First-principles data

With r2SCAN molecular dynamics, we obtain for the recoil ejection of F from the surface of Si0.5Ge0.5(100)-(2×1):H surface (initially one H per dimer atom) with HF added at a coverage of 3.3 nm⁻² (primary knock-on atom F in the topmost position, 1 F–Si bond to the slab, directed along the normal toward vacuum, 1.22 nm² cell, 0 K) (remark: not checked against measurements) an estimated asymptotic outward kinetic energy of F for an initial recoil energy of 8.195 eV of 0.04 eV and an estimated asymptotic outward kinetic energy of F for an initial recoil energy of 9.679 eV of 2.05 eV.